compound & symmetry & case & method & remark & result \\
\hline
ZnSc$_2$BaSe$_5$ & No. 140 & - & HISS & - & calculated smallest direct gap 1.105 eV \\
FeCr2SnO6 & R3 & - & r²SCAN & - & average volume per atom 10.5 Å³ per atom \\
Ru2RhNi & P2/m & - & optB86b-vdW & - & average volume per atom 13.0 Å³ per atom \\
Ag$_2$Rb$_3$KSb$_2$ & No. 6 & - & PBEsol & - & K$_0$ 18 GPa \\
Pb$_3$SeTe$_2$ & No. 71 & +2% equibiaxial strain in (001) & PBEsol & - & E$_{strained}$ − E$_{unstrained}$ 6.850 meV per atom; ⟨σ$_∥$⟩ (tension positive) 1.674 GPa \\
Cu2Sb-type MnAlGe & P4/nmm & +2% uniaxial strain along [001], other dimensions held & PBEsol & - & minimum optical phonon frequency ω$_{min}$ at the Γ point (imaginary modes negative) 122.6 cm^-1 \\
SrMg2AsSb & P3m1 & - & evGW0@r2SCAN & - & calculated energy band gap 1.89 eV \\
ordered TiGa$_{0.2}$Al$_{0.8}$ & No. 123 & - & PBEsol & without LO-TO splitting & ω$_{max}$(Γ) 313 cm^-1 \\
Co2PdSn4 & R-3m & +2.25% biaxial strain in the (0001) plane & HSE03 & - & calculated energy band gap 0.00 eV \\
AlScCdSe$_3$Te & No. 1 & - & PBEsol & - & ΔH$_f$ -0.84 eV/atom \\
AlTeAt & No. 2 & - & r2SCAN+D3(BJ) & - & calculated energy band gap 1.55 eV \\
Ni2CuIn & P4/mmm & - & vdW-DF3-opt2 & - & K$_0$ 156 GPa \\